Calculated properties

bare Ag(111), ordered monolayer of the phosphonic acid C12H27O3P (R-PO(OH)2 → RPO3* + H2, R = dodecyl) by r²SCAN+rVV10 on rev-vdW-DF2 geometries (remark: not checked against measurements; a small difference, which magnifies errors) => reaction energy per additional molecule as coverage goes from 3.47 to 3.97 nm⁻² (negative if favourable) 0.1 eV, reaction energy per additional molecule as coverage goes from 3.97 to 4.63 nm⁻² (negative if favourable) -0.5 eV